{"compound": "amorphous InGaZnO4 with 6.9 OH per nm²", "system": "surface Ga atom (bonded to 3 O, and to F of the adsorbate; 1.5 Å below the adsorbate-free surface's top heavy atom) beside reacted NF3 (split into FNO (with O from the slab, with no bond to the surface), F (on Ga and Zn) and F (on Ga)), coverage 0.86 per nm²", "method": "PBEsol ΔSCF on r2SCAN+rVV10 geometries", "remark": "its lab check passed, but had no case like this; one small patch, and a learned potential made the glass; the surface is metastable, as it has a lower form; other products may be lower", "Ga 2p3/2 BE shift from the substrate signal [eV]": 0.74}